HSE03 gives Pb4HgSe5 (I4/mmm) a theoretical band-gap energy of 0.00 eV.
HSE gives SrHfO₃ (I4/mcm) (at the lattice parameters of SrTiO₃) a theoretical band-gap energy of 6.09 eV. In the lab, unstrained SrHfO3 (cubic perovskite, Pm-3m) shows a band gap of 6.1 eV.
PW91 predicts that ScVB4 (Pmmm) has a theoretical band-gap energy of 0.00 eV.
PBEsol0 predicts that Pb2ZnSSe2 (I-4m2) has a theoretical band-gap energy of 1.85 eV.